Computed values

[HSE06] MgO in Fm-3m, F on O's site next to a vacancy of Mg, charge 0, spin 1/2, about C4v symmetry, nucleus: Mg with 6 O at 2.01 to 2.23 Å, 2.23 Å from the atom with the most spin (remark: HSE06, which gave the structure, may spread the hole too far): quadrupole coupling eQVzz/h of ²⁵Mg = 6.01 MHz, field-gradient asymmetry η = 0.00, net spin on the atom (in its Voronoi cell) = 0.008 electrons, net s spin on the atom (in its PAW sphere) = -0.002 electrons, net p spin on the atom (in its PAW sphere) = 0.001 electrons, net d spin on the atom (in its PAW sphere) = 0.003 electrons